Cs₂LiInCl₆ (Fm3̄m, #225) was studied in GW (G₀W₀@PBE), where its calculated bandgap equals 5.1 eV.
Within optB88-vdW, Cs2NaInCl6 (Fm-3m) (remark: doubtful) is found to have a hole effective mass (harmonic mean over directions) of 1.626 mₑ.
Within PET-MAD-S 1.6 (machine-learned potential), Nb₂AlC MAX phase (at 3 GPa) (remark: without LO-TO splitting) is found to have a top zone-centre optical mode of 627 cm⁻¹.
Within DFT (PBEsol), TaMoCN (R3m, #160) is found to have a volume per atom of 11 Å3/atom.
Within GW (G₀W₀@PBE), SnGeO4 (Pnc2) is found to have a calculated bandgap of 2.9 eV.
Within DFT (PBEsol), PbGe₄Si₇ (Cm, #8) is found to have a polycrystalline shear modulus in the Voigt-Reuss-Hill approximation of 46.26 GPa, a Young's modulus (Voigt–Reuss–Hill average) of 115.3 GPa, a Hill-averaged Poisson ratio of 0.246, a polycrystalline longitudinal elastic wave velocity v_l of 5.629 km s⁻¹, a speed of sound (shear waves, polycrystal) of 3.268 km s⁻¹ and a Debye temperature from elastic wave velocities of 384.2 K.
Within optB88-vdW, TaZrN₂ (P3m1, #156) (at 3 GPa) is found to have a volume per atom of 14 Å3/atom.
Sr2TiSnO6 (I4/m) (+0.5% biaxial strain in the (001) plane) was studied in DFT (PBEsol), where its volume per atom equals 13 Å3/atom.
Within DFT (PBEsol), InScO₃ (C2/m, #12) is found to have a length of lattice vector a of 11.96 angstrom, a unit cell dimension b of 3.212 angstrom, a lattice parameter c of 6.825 angstrom, a density of 5.477 g cm⁻³, an average nearest-neighbour interatomic distance of 2.050 angstrom and a β angle of the conventional unit cell of 106.0 deg.
Within DFT-LDA, Al₂AsBi (P3m1, #156) (on the lattice of Al2AsSb) is found to have a single-crystal elastic constant C44 of 21.55 GPa, a Hill-averaged Poisson ratio of 0.326, a polycrystalline longitudinal elastic wave velocity v_l of 4.310 km s⁻¹, a speed of sound (shear waves, polycrystal) of 2.190 km s⁻¹ and a Debye temperature from elastic wave velocities of 248.2 K.
Within SCAN, Sn2Si (Imma) (+1% uniaxial strain along [010], other dimensions held) is found to have a D(E) averaged from about 0.2 eV below to about 0.2 eV above E_F of 0.069 states/eV per atom.
Within GFN1-xTB (tight binding), Co₃NiSi₈ (I4/mmm, #139) (+0.75% uniaxial strain along [110]) is found to have a volume per atom of 14 Å3/atom.
ordered In₀.₆Ga₀.₄P₀.₄As₀.₆ (R3m, #160) was studied in r2SCAN+D3(BJ) (remark: doubtful: it includes the strain energy of another functional's geometry), where its formation enthalpy equals -0.4 eV per atom.
Within DFT (PBE), Pd₃Rh₃SbBi₅ (Cm, #8) (-1.2% uniaxial strain along [010]) is found to have a longest Rh–neighbour distance in the first coordination sphere of 2.926 angstrom and a mean transverse strain ε_trans of 0.477 %.
Within DFT (PBE), B₅N₂P₃ (Imm2, #44) (+2% biaxial strain in the (010) plane) is found to have a volume per atom of 10 Å3/atom.
PtSnNb₂Se₈ (P3m1, #156) (on the lattice of PtSnV2Se8) was studied in DFT (PBE), where its calculated bandgap equals 0.0 eV.